* Cu2AlFeS4 (space group I-4): DFT (PBEsol) volume 17.8 Å³/atom